Simulation summary

| Compound | Symmetry | Case | Theory | Remark | Result |
|---|---|---|---|---|---|
| AgHg2InS4(0 1 0) surface | #8 | film thickness 6.2 Å | HSE | - | electron affinity 3.83 eV |
| MgTiZn(1 0 0) surface | #129 | film thickness 7.9 Å | r²SCAN | - | mean distance to the nearest neighbour 2.731 Å; distance between the film's outermost nuclei 6.584 Å; shortest distance between two atoms 2.649 Å |
| C3Hf2Nb2 | #2 | neutral vacancy on the C sublattice (VC) (next to 3 Hf and 3 Nb), 35-atom supercell, referenced to the pure elements | r²SCAN | - | defect formation energy 2.75 eV |
| ordered Hf0.25Ti0.75Si(0 1 0) surface | #26 | film thickness 10.1 Å | r²SCAN | - | density of states within about 0.2 eV of the Fermi level 0.689 states/eV per atom |
| TiMo | Pmmn | (010) surface, 8.9 Å film | DFT-LDA | doubtful: it includes the strain energy of another functional's geometry | surface energy 2.53 J/m2 |
| SrMgZnGa2 | I-4m2 | (100) surface, 8.7 Å film | r²SCAN | - | surface energy 0.96 J/m2 |
| Ag3Pd4 | - | slab cut parallel to the (101) plane, around 8 Å thick, {771} surface in the parent cubic setting, substitutional Zn on the outermost Ag sites | GGA-PBEsol | - | mean distance to the nearest neighbour 2.638 Å; height between the outermost atoms 7.465 Å; distance from a replaced site to the nearest atom of the rest of the film 2.508 Å |
| Ag2MgSSiTe3 | #8 | - | GGA-PBEsol | doubtful | hole mass (harmonic mean over directions) 0.518 m_e |
| La2Pt3NiGa4 | P-4m2 | neutral Ni-on-Pt antisite (4-fold site), 30-atom cell, from the pure elements | r²SCAN | - | defect formation energy 1.16 eV |
| Cs2Po5(0 0 1) surface | #12 | film thickness 5.3 Å | vdW-DF-C09 | doubtful: it includes the strain energy of another functional's geometry | surface energy 0.32 J/m2 |
| TlCdInBr6 | P312 | (11-20) surface, 7.0 Å film | HSE | - | calculated smallest direct gap 4.041 eV |
| Nb5S2(1 1 0) surface | #139 | film thickness 11.8 Å | r²SCAN | - | surface energy 1.57 J/m2 |